Simulation summary

BEEF-vdW predicts that IrPt5 (C2/m) has a near-Fermi-level density of states (DOS, window half-width ≈ 0.2 eV) of 1.744 states/eV per atom.
N12 predicts that Al2 Ga1 In1 N4 (P-42m, tetragonal) (at 5 GPa) has a theoretical lowest direct band-gap energy E_dir of 2.272 eV.
PBEsol gives Cd1 Cu1 Ga1 S3 (Cm, monoclinic) (remark: doubtful: the gap is so narrow that the bands may be inverted) an electron effective mass of 0.08 m0.
r2SCAN predicts that O2 Ti3 V1 Zr2 (Imm2, orthorhombic) has a maximum first-shell Zr–neighbour separation r_max of 2.316 Å.
HSE12s predicts that N2 O1 Ti2 (I4/mmm, tetragonal) (on the lattice of Zr2N2O) has a theoretical lowest direct band-gap energy E_dir of 2.329 eV.
AM05 gives Li1 Rh1 Si1 Ti1 (F-43m, cubic) a bulk modulus K of 167 GPa.
PBEsol gives Nb1 Pt6 V3 Zn2 (I4mm, tetragonal) a near-Fermi-level density of states (DOS, window half-width ≈ 0.4 eV) of 0.632 states/eV per atom, an isotropic shear modulus μ (Hill approximation) of 117.7 GPa, a Young's modulus E in the Hill approximation of 302.9 GPa, a highest phonon frequency at q = 0 for the cell used in the calculation of 294.4 cm^-1, an E_mix (ref. V2Pt3Zn and Nb2Pt3Zn, both P4/mmm) of 6.212 meV/atom and a ν_VRH of 0.287.
LAK predicts that ordered AlP0.5Sb0.5 (R3m, rhombohedral) (+2.4% biaxial strain in the (0001) plane, other dimensions held) has a strain energy of 13.95 meV/atom and a direction-averaged in-plane stress σ_ip (positive for tension) of 3.499 GPa.
PET-OMAD-S+D3(BJ) (machine-learned potential) gives 3R-molybdenum diselenide (+0.75% uniaxial strain along [11-20]) a strain energy of 0.486 meV/atom and a uniaxial stress σ (positive in tension) of 1.183 GPa.
rev-vdW-DF2 predicts that Al2 La1 Rh3 (P6/mmm, hexagonal) has a bulk modulus K of 139 GPa.
SevenNet-0 (machine-learned potential) predicts that TiNb2C2 (Immm) has an average volume per atom of 12.9 Å^3/atom.
PET-OMat-S (machine-learned potential) gives Cr3 Fe1 Mo2 (R-3m, rhombohedral) a formation energy per atom of 0.06 eV atom⁻¹.
PBEsol predicts that LaRu2SiAs (I4mm) (-1% biaxial strain in the (001) plane) has a near-Fermi-level density of states (DOS, window half-width ≈ 0.2 eV) of 0.472 states/eV per atom, a strain energy of 3.590 meV/atom and a direction-averaged in-plane stress σ_ip (positive for tension) of -3.145 GPa.
PBEsol predicts that C1 Hf1 N1 Zr1 (Pmma, orthorhombic) has a bulk modulus K of 254 GPa.
r2SCAN predicts that As1 Ti2 (P4/nmm, tetragonal) has a lowest Γ-point phonon frequency excluding acoustic modes (imaginary reported as negative) of 85.98 cm^-1.
EAM (force field) gives TaCu2 (P6/mmm) a lowest Γ-point phonon frequency excluding acoustic modes (imaginary reported as negative) of -27.84 cm^-1.
LDA predicts that ordered Si0.5Ge0.5 (P3m1, trigonal) has a lowest Γ-point phonon frequency excluding acoustic modes (imaginary reported as negative) of 57.30 cm^-1.
SOGGA11 predicts that ordered Fe3Sn0.5Si0.5 (P4/mmm, tetragonal) has a formation energy per atom of -0.11 eV atom⁻¹.
PET-OMat-S (machine-learned potential) gives low-pressure magnesium boron nitride (+3% uniaxial strain along [1-100]) a strain energy of 3.570 meV/atom and a uniaxial stress σ (positive in tension) of 3.169 GPa.
HSE06+D3 predicts that S4 Te1 Zr1 (P2/m, monoclinic) (+3.6% shear strain between [100] and [010]) has a lowest Γ-point phonon frequency excluding acoustic modes (imaginary reported as negative) of -60.53 cm^-1.
PET-OMAD-S (machine-learned potential) predicts that AuCuAl2O4 (P-6m2) (at 4 GPa) has a lowest Γ-point phonon frequency excluding acoustic modes (imaginary reported as negative) of 70.55 cm^-1.
PBEsol predicts that BeZnPb2N4 (I-4) has a formation energy per atom of 0.20 eV atom⁻¹.
mBEEF predicts that ordered In2S2.5Te0.5 (C2/m, monoclinic) has an average volume per atom of 24.9 Å^3/atom.
HSE06 predicts that Ba3 Ga2 O6 (I4/mmm, tetragonal) has a density ρ of 6.359 g/cc, a ⟨d_NN⟩ of 2.158 Å, an a-axis lattice constant of 3.954 Å, a c of 21.63 Å and an average distance from the Ba site to its first coordination shell of 2.789 Å.
HSEsol predicts that C4 Ge1 Si3 Sn2 (R3m, rhombohedral) (at 3 GPa) has a theoretical electronic band gap of 0.00 eV.
r2SCAN+rVV10 predicts that Cr1 F6 Ge1 In1 (P3, trigonal) (+1.5% uniaxial strain along [11-20]) (remark: doubtful; without LO-TO splitting) has a maximum zone-center phonon frequency (no LO-TO splitting) of 573 cm^-1.
r2SCAN gives Br1 Cl1 O6 Tl2 (R3m, rhombohedral) a directionally averaged hole effective mass (harmonic mean) of 1.490 m0, a highest phonon frequency at q = 0 for the cell used in the calculation of 925.9 cm^-1 and an E_mix (ref. TlO3Cl and TlO3Br, both R3m) of 3.853 meV/atom.
PBEsol predicts that Ga1 Ru1 Sr2 (R3m, rhombohedral) has a near-Fermi-level density of states (DOS, window half-width ≈ 0.2 eV) of 0.836 states/eV per atom, an isotropic shear modulus μ (Hill approximation) of 9.21 GPa, a Young's modulus E in the Hill approximation of 24.75 GPa, an elastic stiffness constant C11 of 71.83 GPa, an elastic stiffness constant C12 of 42.82 GPa and an elastic stiffness constant C13 of 9.55 GPa.
HLE16 gives BaSr2O3 (P-3m1) an electron effective mass of 0.71 m0.
r2SCAN+SOC gives Cu1 Pd1 Pt2 (P4/mmm, tetragonal) (remark: doubtful) a near-Fermi-level density of states (DOS, window half-width ≈ 0.4 eV) of 0.897 states/eV per atom and an E_mix (ref. Pd3Cu and Pt3Cu, both Pm-3m) of -5.600 meV/atom.
PBEsol+DMFT gives NiN (F-43m) (on the lattice of MnN) a largest local d moment surviving at long times in the paramagnet of 0.118 μB, a max. instantaneous d moment of 1.269 μB and a quasiparticle mass enhancement of 1.265.
r2SCAN gives Lu2SbO2 (I4/mmm) (on the lattice of La2SbO2) a near-Fermi-level density of states (DOS, window half-width ≈ 0.2 eV) of 0.145 states/eV per atom, a polarization-averaged intraband plasma energy of 4.194 eV, a basal-plane Drude plasma energy ħω_p of 5.136 eV, a c-axis Drude plasma frequency of 0.126 eV, a ρ × λ (directional average) of 28.89 10⁻¹⁶ Ω m² and a resistivity–mean free path product in the basal plane of 19.27 10⁻¹⁶ Ω m².